{"compound": "rhombohedral Sr₂ScBiO₆", "space_group": "R-3, no. 148", "method": "r2SCAN+D3(BJ)-ATM", "average electron effective mass [m0]": 0.62}
{"compound": "Mg3Zn3S2Se2Te2", "space_group": "P1", "method": "DFT (LDA)", "average electron effective mass [m0]": 0.14}
{"compound": "tetragonal K₂N₃Br", "space_group": "P4/mbm, no. 127", "method": "optB88-vdW", "average electron effective mass [m0]": 0.82}
{"compound": "orthorhombic Al₃Ga₂PAs₄", "space_group": "Imm2, no. 44", "method": "hybrid DFT (HSE06)", "remark": "doubtful", "average electron effective mass [m0]": 0.34}
{"compound": "rhombohedral Sr₄TeSe₃", "space_group": "R-3m, no. 166", "method": "DFT (PBEsol)", "average electron effective mass [m0]": 0.36}
{"compound": "Mg2Si2PSb2As", "space_group": "C2", "method": "DFT (r2SCAN)", "average electron effective mass [m0]": 0.23}
{"compound": "trigonal HfRuBr₆", "space_group": "P-31m, no. 162", "method": "vdW-DF", "remark": "doubtful", "average electron effective mass [m0]": 2.20}
{"compound": "rhombohedral Al₅As₃P₂", "space_group": "R3m, no. 160", "method": "DFT (r2SCAN)", "average electron effective mass [m0]": 0.32}
{"compound": "monoclinic Cs₂K₃LiF₆", "space_group": "C2, no. 5", "method": "DFT (PBEsol)", "average electron effective mass [m0]": 0.56}
{"compound": "rhombohedral CaSrSeTe", "space_group": "R3m, no. 160", "method": "SCAN", "average electron effective mass [m0]": 0.38}
{"compound": "cubic RbBaAs", "space_group": "F-43m, no. 216", "method": "DFT (r2SCAN)", "average electron effective mass [m0]": 0.25}
{"compound": "NaScGeO4", "space_group": "I-4", "method": "SCAN+rVV10", "average electron effective mass [m0]": 0.55}
{"compound": "tetragonal K₂AlTlTe₄", "space_group": "I-42m, no. 121", "method": "DFT (r2SCAN)", "average electron effective mass [m0]": 0.36}
{"compound": "monoclinic Cs₃La₃Te₅S", "space_group": "Cm, no. 8", "method": "vdW-DF", "remark": "doubtful", "average electron effective mass [m0]": 0.77}
{"compound": "orthorhombic MgCd₃Te₂S₂", "space_group": "Fmm2, no. 42", "method": "HSEsol", "average electron effective mass [m0]": 0.16}
{"compound": "rhombohedral CsZnCdBO₃Cl₂", "space_group": "R3, no. 146", "method": "LDA+U", "average electron effective mass [m0]": 0.51}
{"compound": "monoclinic BaGa₂O₄", "space_group": "P2₁, no. 4", "method": "DFT (PBEsol)", "average electron effective mass [m0]": 0.36}
{"compound": "tetragonal Sr₃In₂O₅Se", "space_group": "P4/mmm, no. 123", "method": "revTPSS", "average electron effective mass [m0]": 0.20}
{"compound": "monoclinic AuZrPO₅", "space_group": "C2/c, no. 15", "method": "DFT (PBEsol)", "average electron effective mass [m0]": 0.76}
{"compound": "monoclinic ScAgSe₂", "space_group": "C2/m, no. 12", "method": "LMBJ", "average electron effective mass [m0]": 0.93}
{"compound": "rhombohedral Gd₆TeO₁₂", "space_group": "R-3, no. 148", "method": "LDA+U", "average electron effective mass [m0]": 0.72}
{"compound": "RbK2NaBr4", "space_group": "P2/m", "method": "TM", "average electron effective mass [m0]": 0.38}
{"compound": "orthorhombic Sr₄Au₄AsP₃", "space_group": "Imm2, no. 44", "method": "DFT (r2SCAN)", "average electron effective mass [m0]": 0.35}
{"compound": "rhombohedral Na₂HgSnCl₆", "space_group": "R3, no. 146", "method": "DFT (r2SCAN)", "average electron effective mass [m0]": 0.80}
{"compound": "monoclinic MgCd₃STe₃", "space_group": "Pm, no. 6", "method": "DFT (r2SCAN)", "average electron effective mass [m0]": 0.15}
{"compound": "tetragonal KLiHgSe₂", "space_group": "I-4m2, no. 119", "method": "DFT (r2SCAN)", "average electron effective mass [m0]": 0.16}
{"compound": "K2CaMgF6", "space_group": "Fm-3m", "method": "DFT (LDA)", "average electron effective mass [m0]": 0.53}
{"compound": "orthorhombic Ge₇Si₃", "space_group": "Imm2, no. 44", "method": "DFT (r2SCAN)", "average electron effective mass [m0]": 0.26}
{"compound": "rhombohedral Ga₇P₂As₄Sb", "space_group": "R3m, no. 160", "method": "r2SCAN+rVV10", "remark": "doubtful: the gap is so narrow that the bands may be inverted", "average electron effective mass [m0]": 0.19}
{"compound": "trigonal Al₃As₂Sb", "space_group": "P31m, no. 157", "method": "TASK", "average electron effective mass [m0]": 0.18}
{"compound": "triclinic BaAg₂SiS₃Se", "space_group": "P1, no. 1", "method": "DFT (r2SCAN)", "average electron effective mass [m0]": 0.27}
{"compound": "rhombohedral ScZn₃AlO₆", "space_group": "R3m, no. 160", "method": "GAM", "average electron effective mass [m0]": 0.36}